1. HfBC (P63/mmc): r2SCAN+D3(BJ)-ATM formation energy -0.4 eV per atom
2. sodium bisulfide (NaHS) (I4/m, #87), -1.2% biaxial strain parallel to (001): PBEsol lowest optical phonon at the zone centre (negative if imaginary) 42.26 cm⁻¹, mean electronic relative permittivity 3.875, long-wavelength refractive index (mean over directions) 1.969, birefringence (extraordinary less ordinary index) -0.162
3. Cd4ZnS4Se (R3m, #160): rev-vdW-DF2 volume 25 Å³ per atom
4. NiCu2 (I4/mmm, #139): r2SCAN density of states within about 0.2 eV of the Fermi level 0.606 states/eV per atom, mean Fermi velocity 4.870 10⁵ m/s
5. NaTaN2 (I-42d): HSE06 calculated band gap 3.8 eV
6. Co4Ni3Pt3Cu2 (I4/mmm, #139): LDA net magnetic moment 0.8 μB per atom
7. W2RhCo (I4/mmm, #139): PBEsol elastic constant C13 207.3 GPa, elastic constant C33 512.2 GPa, elastic constant C44 189.2 GPa, Drude plasma energy (mean over directions) 6.693 eV, Drude plasma energy (in the basal plane) 6.941 eV, Drude plasma energy (along c) 6.167 eV
8. Li2LaInO4 (I-42m, #121): PBEsol bulk modulus 93 GPa
9. gallium(II) oxide (GaO) (P6_3mc, #186): WC formation energy -1.1 eV per atom
10. Pd2NiSn (P4/mmm, #123): BLYP formation energy -0.2 eV per atom
11. K2ZnSiTe4 (I-42m, #121): PBEsol bulk modulus 21 GPa
12. CsRhSe2 (R-3m, #166): PBEsol+DMFT largest lasting moment of a d shell in the paramagnet 0.000 μB, largest instantaneous moment of a d shell 1.175 μB
13. RbKZn2As2 (P-3m1, #164): PBEsol bulk modulus 35 GPa
14. MgZn2S2Se (Imm2, #44): PBEsol bulk modulus 66 GPa
15. Ba2Tl2O5 (Ima2, #46): r2SCAN lowest optical phonon at the zone centre (negative if imaginary) -292.0 cm⁻¹
16. ZrAuCu4 (F-43m, #216): HISS density of states within about 0.2 eV of the Fermi level 0.391 states/eV per atom